At the r²SCAN+rVV10 with HSE06 band edges level, an interstitial Li atom in orthorhombic PtOF2 (space group #29) (in equilibrium with the phases into which the crystal would decompose) (remark: further charges may be stable) shows a defect formation energy ΔH_D,q (q = +1, E_F = E_V) of -1.17 eV.

According to DFT (r2SCAN), tetragonal NiZr4P(100) surface (space group #124) (outermost layer half a layer of P, subsurface Zr) has a shift of the outer P atoms toward the vacuum, relative to the slab midplane of -0.32 Å.

At the hybrid DFT (HSE06) level, Zn migration by the vacancy mechanism in AlN (space group P63mc) (wurtzite, on Al's site, paired with a vacancy of Al, charge -4) (remark: The guest and the vacancy have formal charges of one sign, so they may repel, and be kept together only by the definition) shows an E_m in the (0 0 1) plane of 2.40 eV and a highest transition-state energy among solute hops of 1.44 eV.

According to r²SCAN+rVV10, monoclinic As2S3O12(10-2) surface (space group #14) (outermost layer O, subsurface half a layer of O and O) has an occupied surface-state energy referenced to the valence band top of 0.46 eV and a half the trace of the surface stress tensor (tensile positive) of 0.5 N/m.

At the r²SCAN+U level, a random alloy of LaV0.75Co0.25O3 (space group P21/c) shows an alloy mixing energy E_mix of -42.0 meV per atom, a solid-solution interaction parameter W of -1.120 eV per shared site, a mass density of 6.56 g cm⁻³ and a deviation from Vegard's law, (V − V_Vegard)/V_Vegard of 0.5 %.

At the DFT (r2SCAN) level, rhombohedral Zn7Ta6(10-11) surface (space group #166) (outermost layer half a layer of Ta, subsurface 2 Zn and, on the other side, outermost layer half a layer of Ta, subsurface Ta and Zn) shows an average surface energy of 2.43 J/m2 and an azimuthally averaged mean surface stress (tensile > 0) of 2.1 N/m.

At the r²SCAN with HSE06 band edges level, Mg on Al's site in CaAl4O7 (space group C2/c) (site 8f at 0.12 0.44 0.74, in the growth that favours it most) (remark: further charges may be stable) shows a formation energy with the Fermi level at midgap of 0.66 eV.

According to DFT (r2SCAN), the (001) surface of Ba2SrIrO6 (space group C2/m) (ending in half a plane of Sr over O) has an unoccupied surface-state position below the conduction band edge of 0.15 eV and a half the trace of the surface stress tensor (tensile positive) of 1.3 N/m.